First-principles data

compound & case & functional & remark & result \\
\hline
silylated α-cristobalite SiO$_{2}$(101) (OSiMe3 coverage 2.4 nm⁻², OH coverage 2.4 nm⁻²) & band of the O-H stretch of weakly hydrogen-bonded OH bonded to Si (one mode per cell) at the reacting site after the step O-H* + HfCl4 → O-HfCl3* + HCl, 1.6 nm² cell & r²SCAN+rVV10 & not checked against measurements; one of several forms of this termination; the product may have lower forms & IR intensity per cell with the field normal to the surface 17 km/mol \\
otherwise hydrogen-saturated 2×1 silicon (001) surface & band of the antisymmetric Ge-H stretch of GeH3 bonded to Ge (2 modes per cell) at the reacting site after the step Ge2H6(g) → Ge2H5* + H* (at the two atoms of one dimer (bare Si and bare Ge)), 2.4 nm² cell & DFT (PBEsol) & not checked against measurements; the product may have lower forms; rough, from few k-points & in-plane IR intensity per cell (x + y) 230 km/mol \\
β-Si3N4(0001) with 6.0 NH2 and 6.0 NH per nm² & band of the twist of NH2 bonded to Hf and Si (the highest in wavenumber of 3 such; one mode per cell) at the reacting site after the step N-H* + HfBr4 → N-HfBr3* + HBr, 1.5 nm² cell & r²SCAN+rVV10 & not checked against measurements; the product may have lower forms & IR intensity per cell with the field normal to the surface 4.1 km/mol \\